Computed values

When dissociative electron attachment to gas-phase HfOBr₂ yielding HfOBr⁻ + Br is calculated with PBE0-D3(BJ)//ωB97X-D3(BJ) (remark: not checked against measurements), the thermochemical onset at 0 K is 2.45 eV.